Within vdW-DF2, Ta2Ni3Rh (Amm2, #38) (remark: doubtful: the cell and its end members may not have kept one structure) is found to have an alloy formation enthalpy from the Immm parent compounds TaRh2 and TaNi2 of -8.095 meV/atom.
TaNiRh (C2) was studied in MACE-MPA-0 (machine-learned potential) (remark: doubtful: the cell and its end members may not have kept one structure), where its alloy formation enthalpy from the Immm parent compounds TaRh2 and TaNi2 equals -25.20 meV/atom.